| Formula | Theory | d(Zr-N) for the reacting bond of reactant 1 [Å] | MBO(Zr–N) for the reacting bond in the first reactant | Hirshfeld charge of Zr in the first reactant [e] | H–I interatomic distance for the bond undergoing reaction in the second reactant [Å] | Mayer bond order (MBO) of the reactive H–I bond in the second reactant |
|---|---|---|---|---|---|---|
| the gas-phase protolysis Zr(N(CH3)2)4 + HI → Zr(N(CH3)2)3I + HN(CH3)2 | ωB97X-D3(BJ) | 2.05 | 0.90 | 0.67 | 1.61 | 0.99 |